We ran MACE-MPA-0 (machine-learned potential) on orthorhombic In3Ni3RuTi (Amm2) and found that its wavenumber of the lowest-lying optical phonon at the Brillouin zone centre (negative if imaginary) is 54.49 cm-1.
When C5H5NO3S (P21/c) (at 2 GPa) is calculated with rVV10, the wavenumber of the lowest-lying optical phonon at the Brillouin zone centre (negative if imaginary) is 28.74 cm-1.
When tetragonal BiSO (I4/mmm) is calculated with SevenNet-0 (machine-learned potential), the wavenumber of the lowest-lying optical phonon at the Brillouin zone centre (negative if imaginary) is 57.85 cm-1.
When tetragonal ordered Mo0.5W0.5O3 (P4mm) (-1% (001) biaxial strain) is calculated with GGA-PBEsol, the wavenumber of the lowest-lying optical phonon at the Brillouin zone centre (negative if imaginary) is -409.2 cm-1.
When cubic HgKBr3 (Pm-3m) is calculated with LDA, the wavenumber of the lowest-lying optical phonon at the Brillouin zone centre (negative if imaginary) is -42.61 cm-1.
We ran HSE06 on hexagonal GaIn2Mg3Ba3 (P-62m) and found that its wavenumber of the lowest-lying optical phonon at the Brillouin zone centre (negative if imaginary) is 51.56 cm-1.
When orthorhombic C4H11NO2Te (Pmn21) is calculated with r²SCAN+D3(BJ), the wavenumber of the lowest-lying optical phonon at the Brillouin zone centre (negative if imaginary) is 28.90 cm-1.
When monoclinic In2Au3Pd2 (C2/m) is calculated with HSE06, the wavenumber of the lowest-lying optical phonon at the Brillouin zone centre (negative if imaginary) is 54.82 cm-1.
We ran PET-OMat-S (machine-learned potential) on tetragonal Ga3Rh2Fe (P4/mmm) and found that its wavenumber of the lowest-lying optical phonon at the Brillouin zone centre (negative if imaginary) is 85.86 cm-1.
When orthorhombic Rh3ScZr2 (Immm) is calculated with PET-OMat-S (machine-learned potential), the wavenumber of the lowest-lying optical phonon at the Brillouin zone centre (negative if imaginary) is 81.98 cm-1.
We ran MACE-MPA-0 (machine-learned potential) on hexagonal SrAg4CS (P-6m2) and found that its wavenumber of the lowest-lying optical phonon at the Brillouin zone centre (negative if imaginary) is -141.1 cm-1.
We ran MACE-MPA-0 (machine-learned potential) on monoclinic Sn2Al2Co (C2/m) and found that its wavenumber of the lowest-lying optical phonon at the Brillouin zone centre (negative if imaginary) is 59.73 cm-1.